First-principles data

At the DFT (PBEsol) level, the (110) surface of Sc6Se5 (C2/m) (10.8 Å film) shows a density of states within about 0.2 eV of the Fermi level of 0.827 states/eV per atom.

According to r2SCAN+SOC, Au2AgZn (R-3m) has a density of states within about 0.2 eV of the Fermi level of 0.247 states/eV per atom and a mean Fermi velocity of 11.77 10⁵ m/s.

According to HISS+SOC, the (100) surface plane of In1 La1 O1 (P4/nmm, #129) (6.1 Å film) (remark: doubtful) has a density of states within about 0.2 eV of the Fermi level of 0.350 states/eV per atom.

According to DFT (PBEsol), the (110) surface plane of Hf1 Pd1 Ta1 Ti1 (P4mm, #99) (6.8 Å film) has a density of states within about 0.2 eV of the Fermi level of 1.457 states/eV per atom.

According to r2SCAN+SOC, the (001) surface plane of Ag3 Cu1 (P4/nmm, #129) (15.3 Å film) has a density of states within about 0.2 eV of the Fermi level of 0.278 states/eV per atom.

According to DFT-LDA, a (001)-oriented film of rhenium ditelluride (about 13 Å thick, with Se for the outermost Te) has a density of states within about 0.2 eV of the Fermi level of 0.712 states/eV per atom.

At the r2SCAN meta-GGA level, a (101)-oriented film of Al1 Cu4 Sc5 (about 13 Å thick ({510} on the underlying cubic axes), with Pd for the outermost Cu) shows a density of states within about 0.2 eV of the Fermi level of 0.645 states/eV per atom, a spin polarisation near the Fermi level of 7.01 % and a largest spin moment on one atom of 0.357 μB.

According to r2SCAN meta-GGA, the (10-11) surface plane of Co6 Ge4 Sc1 Si2 (P6/mmm, #191) (3.7 Å film) has a density of states within about 0.2 eV of the Fermi level of 0.752 states/eV per atom.